{"compound": "GeCuPF", "space_group": "P4/mmm", "method": "DFT-PBE", "mean density of states in a window of roughly ±0.2 eV centred on EF [states/eV per atom]": 0.171, "mean Fermi speed [10⁵ m/s]": 10.77}